First-principles data

* H-terminated Si(100)-(2×1) (one H per dimer atom), band of the antisymmetric C-H stretch of CH3 bonded to Si (6 modes per cell) at the reacting site after the step Si-H* + SiMe3(NMe2) → Si-SiMe3* + HNMe2, 1.2 nm² cell: rev-vdW-DF2 (remark: the product may have lower forms) average length of the stretching bonds 1.102 Å
* SiO2(101) (α-cristobalite, 4.9 single silanols/nm²), band of the Si-O stretch of O bonded to Hf and Si (mixed with the Hf-O stretch of O bonded to Hf and Si; motion of the slab's own bonds; one mode per cell) at the reacting site after the step O-H* + HfCp(NMe2)3 → O-Hf(C5H5)(NMe2)2* + HNMe2, 1.6 nm² cell: rev-vdW-DF2 (remark: the product may have lower forms) average length of the stretching bonds 1.611 Å